We ran r²SCAN with spin–orbit coupling on Os (space group #194) (remark: not checked against measurements) and found that its SF, summed over both spins is 52.2 Å⁻², its ⟨vF⟩ is 7.96 ×10⁵ m/s and its electronic density of states at the Fermi energy, N(EF) is 0.580 states/(eV atom).
We ran r2SCAN on a self-supporting film (orientation (111), thickness 2.28 nm) of Mo (space group #229) (25 monolayers) (remark: this method missed its lab check on elements' work functions) and found that its work function is 4.00 eV.